First-principles data

With SCAN, we obtain for BaPd2PAs (P4mm) a cell volume per atom of 21.5 Å³ per atom. With DFT-PBEsol, we obtain for tetragonal Ge2NbZrO6 (P4/mmm) a calculated bandgap energy of 0.00 eV. With DFT-PBEsol, we obtain for a free-standing 2D crystal of TiMnCl6 (under an in-plane biaxial strain of -1.2%) a maximum local spin moment of 4.169 μB, an E(ε) − E(0) of 1.962 meV atom⁻¹ and an average in-plane stress σ_2D (+ tensile, − compressive) of -0.366 N/m. Calculations on monoclinic Co3RuGe2Si2 (Cm) (-1% equibiaxial strain in (001)) with DFT-PBEsol yield a distance from Ge to its farthest first-shell neighbor of 2.907 Å and a perpendicular strain ε_⊥ along the (001) normal of 0.755 %.